- NiPdSi₄ (R-3m, #166): OFR2 E_form -0.2 eV per atom
- YC₃O₆H₃ (R3m, #160): MACE-MPA-0 (machine-learned potential) E_form -1.6 eV per atom
- chalcopyrite cadmium silicon phosphide: r²SCAN+D3(BJ)-ATM E_form -0.3 eV per atom [measured: formation enthalpy = -108.8 kJ/mol, or -0.2819 eV/atom]
- Au₃Ni (I4/mmm, #139): PBEsol E_form 0.1 eV per atom
- PtCo₂Mn₉ (P-3m1, #164): TM (remark: doubtful: it includes the strain energy of another functional's geometry) E_form 0.1 eV per atom
- Hg₂MgS₃ (P3m1, #156): HSE06 E_form -0.7 eV per atom
- Pb2Sn2ZnTe5 (P3m1): HSE06 E_form -0.4 eV per atom
- ordered Pt₅Si₀.₅Ge₀.₅ (P-1, #2): r²SCAN+SOC E_form -0.2 eV per atom